Simulation summary

Formula	Space group	System	Method	Remark	Specific surface energy [J/m^2]
FeMnAs	F$\bar{4}$3m, no. 216	(110)-oriented surface, 9.6 Å film	DFT (r2SCAN)	doubtful	1.31
CrMn2Co	P4/mmm	(110) surface, 8.1 Å film	DFT (r2SCAN)	doubtful: it includes the strain energy of another functional's geometry	2.46
Hg$_3$Se$_2$Te	Cc, no. 9	(010)-oriented surface, 6.7 Å film	Stillinger-Weber (force field)	-	0.48
CuAu$_2$Ta	P4mm, no. 99	(110)-oriented surface, 10.1 Å film	r2SCAN+SOC	doubtful: it includes the strain energy of another functional's geometry	1.73
L1₂-ordered AgPd$_3$	-	(111)-oriented surface, 6.8 Å film	r2SCAN+SOC	doubtful: it includes the strain energy of another functional's geometry	1.39
AlCo$_3$	P$\bar{6}$m2, no. 187	(11$\bar{2}$0)-oriented surface, 3.8 Å film	PBEsol+SOC	-	2.45
In$_2$MgSe$_4$	I$\bar{4}$2m, no. 121	(101)-oriented surface, 10.3 Å film	MACE-MPA-0 (machine-learned potential)	-	0.38
Zn$_4$AgSr$_5$	P4/mmm, no. 123	(101)-oriented surface, 14.9 Å film	SevenNet-l3i5 (machine-learned potential)	-	0.38
Hg$_2$CdTe$_3$	I$\bar{4}$m2, no. 119	(100)-oriented surface, 4.6 Å film	hybrid DFT (HSE06)	doubtful: it includes the strain energy of another functional's geometry	0.12
Au$_2$Sr$_4$N	I4/mmm, no. 139	(100)-oriented surface, 12.6 Å film	hybrid DFT (HSE06)	doubtful: it includes the strain energy of another functional's geometry	0.45
Ru$_3$Ta$_2$	I4/mmm, no. 139	(110)-oriented surface, 8.9 Å film	DFT-PBEsol	-	2.61
W$_2$VGeSi$_5$	I4mm, no. 107	(110)-oriented surface, 9.0 Å film	DFT (r2SCAN)	-	2.25
Zn$_4$AgAu$_2$	R$\bar{3}$m, no. 166	(0001)-oriented surface, 6.9 Å film	hybrid DFT (HSE06)	doubtful: it includes the strain energy of another functional's geometry	0.94
VFe2Pt2	C2/m	(100) surface, 8.9 Å film	SevenNet-l3i5 (machine-learned potential)	-	2.05
AgAuSc	P4/mmm, no. 123	(110)-oriented surface, 7.4 Å film	DFT-PBEsol	-	1.26
Pd$_{13}$Rh$_2$	P$\bar{1}$, no. 2	(100)-oriented surface, 9.0 Å film	hybrid DFT (HSE06)	doubtful: it includes the strain energy of another functional's geometry	1.68
AmP	Fm-3m	(110) surface, 11.9 Å film	PBEsol+SOC	-	1.48
Al$_4$ScY$_3$	P4/mmm, no. 123	(110)-oriented surface, 9.9 Å film	hybrid DFT (HSE06)	doubtful: it includes the strain energy of another functional's geometry	1.16
CoHfSi	Pnma, no. 62	(001)-oriented surface, 3.5 Å film	DFT (LDA)	doubtful: it includes the strain energy of another functional's geometry	2.77
Bi$_2$ZnLa$_6$	P$\bar{6}$2m, no. 189	(10$\bar{1}$0)-oriented surface, 15.0 Å film	HISS	doubtful: it includes the strain energy of another functional's geometry	0.71
BiSr$_4$Te$_2$Br	I4/mmm, no. 139	(100)-oriented surface, 6.6 Å film	AM05	doubtful: it includes the strain energy of another functional's geometry	0.31
SrPtZn	P4/nmm	(100) surface, 4.3 Å film	hybrid DFT (HSE06)	doubtful: it includes the strain energy of another functional's geometry	0.74
Ba2MgAl2As4	C2/m	(010) surface, 8.1 Å film	HSE12	doubtful: it includes the strain energy of another functional's geometry	0.84
Mo$_2$Sb$_3$	C2/m, no. 12	(100)-oriented surface, 5.9 Å film	hybrid DFT (HSE06)	doubtful: it includes the strain energy of another functional's geometry	0.68